Calculated properties

r2SCAN predicts that the (210) surface plane of rhodium silicide (Rh<sub>2</sub>Si) [Pnma, no. 62] has a surface energy of 1.95 J/m2.

r2SCAN+rVV10 gives the cubic antiperovskite Rb<sub>3</sub>AuO (310) surface a surface energy of 0.32 J/m2.